Simulation summary

When Ti2Ta2C3 (C2/m, monoclinic) is calculated with DFT-r2SCAN, the volume is 12 Å³/atom.

We ran DFT-r2SCAN on NaSr2Y2Os6Si6 (I4/mmm, tetragonal) and found that its energy of formation is -0.5 eV/atom.